Computed values

1. Ge3SiO8 in C2, Sb substituting for Ge (site 2 of 2), 1 in 6: HSE06@PBE (remark: doubtful) calculated largest Eg near the Fermi energy 2.227 eV
2. titanium chromium selenide TiCrSe2 in P-3m1, No. 164, (11-20) face, 3.6 Å film: PET-OMat-S (machine-learned potential) γ_surf 0.3 J m⁻²
3. Rb2PtCl4 in P4/mmm, Pd substituting for Pt, 1 in 4: r²SCAN lattice constant a 7.201 Å, lattice constant c 4.378 Å, average distance from the dopant site to its 4 nearest neighbors 2.321 Å, change in average atomic volume 0.140 %
4. ordered W0.5Mo0.5 in Cmme, No. 67, (110) face, 7.7 Å film: LDA work function 4.7 eV